{"compound": "interstitial O near the amorphous-SiO2-on-amorphous-InGaZnO4 interface (model 2)", "system": "5.2 Å deep in the amorphous InGaZnO4 measured from interface #2, number of bonds: 1 to O for charge +2 e, 1 to Si and 2 to Zn for charge -2 e", "method": "hybrid DFT (HSE06)", "remark": "one site in one model; the defect moves or rebonds away from this site; its depth differs with its charge; this method missed its lab check", "transition level above valence band of amorphous InGaZnO4 (+1/0) [eV]": 1.15, "transition level below conduction band of amorphous InGaZnO4 (+1/0) [eV]": 1.47, "transition level above valence band of amorphous SiO2 (+1/0) [eV]": 1.89, "transition level below conduction band of amorphous SiO2 (+1/0) [eV]": 5.58, "transition level above valence band of amorphous InGaZnO4 (0/-2) [eV]": 1.59, "transition level below conduction band of amorphous InGaZnO4 (0/-2) [eV]": 1.03}